Calculated properties

When the (100) surface of LaAgAl3 [I4mm] (13.1 Å film) is calculated with DFT (PBE) (remark: doubtful), the D(E) averaged from about 0.2 eV below to about 0.2 eV above E_F is 0.451 states/eV per atom.

When a film with its surfaces parallel to the (0001) planes of ruthenium metal (~13 Å thick, outermost Ru replaced by Fe) is calculated with DFT-LDA, the D(E) averaged from about 0.2 eV below to about 0.2 eV above E_F is 1.383 states/eV per atom, the spin polarization around the Fermi energy is -32.71 % and the largest on-site spin moment is 2.473 Bohr magnetons.

We ran DFT (PBEsol) on the (100) CoNi2Si6 surface [#139] (5.7 Å thin film) and found that its D(E) averaged from about 0.2 eV below to about 0.2 eV above E_F is 0.504 states/eV per atom.

We ran DFT-LDA on the (100) Mo2Ga5 surface [#127] (9.1 Å thin film) and found that its D(E) averaged from about 0.2 eV below to about 0.2 eV above E_F is 0.521 states/eV per atom.

We ran DFT (PBE) on NiO [Fm-3m] (remark: not the ground state; doubtful) and found that its D(E) averaged from about 0.2 eV below to about 0.2 eV above E_F is 0.563 states/eV per atom and its spin polarization around the Fermi energy is 8.50 %.

When the (001) surface of Mo2Re [Fmmm] (13.2 Å film) is calculated with DFT (PBEsol), the D(E) averaged from about 0.2 eV below to about 0.2 eV above E_F is 1.079 states/eV per atom.

We ran r2SCAN meta-GGA on δ-NbNi3 and found that its D(E) averaged from about 0.2 eV below to about 0.2 eV above E_F is 0.617 states/eV per atom.

We ran r2SCAN meta-GGA on the (001) surface of Ni2Cu3 [C2/m] (8.0 Å film) (remark: doubtful) and found that its D(E) averaged from about 0.2 eV below to about 0.2 eV above E_F is 0.949 states/eV per atom.

When the (110) Li2ScAg2 surface [#12] (10.4 Å thin film) is calculated with revPBE, the D(E) averaged from about 0.2 eV below to about 0.2 eV above E_F is 0.556 states/eV per atom.

We ran DFT (PBE) on the (001) Cu5Al surface [#10] (12.6 Å thin film) and found that its D(E) averaged from about 0.2 eV below to about 0.2 eV above E_F is 0.313 states/eV per atom.

We ran DFT (PBE) on the (110) surface of Co2Cu [I4/mmm] (9.0 Å film) and found that its D(E) averaged from about 0.2 eV below to about 0.2 eV above E_F is 0.961 states/eV per atom, its spin polarization around the Fermi energy is -64.03 % and its largest on-site spin moment is 1.833 Bohr magnetons.

We ran r²SCAN+D3(BJ) on the (100) SrAg2Si2 surface [#139] (6.6 Å thin film) (remark: doubtful) and found that its D(E) averaged from about 0.2 eV below to about 0.2 eV above E_F is 0.322 states/eV per atom.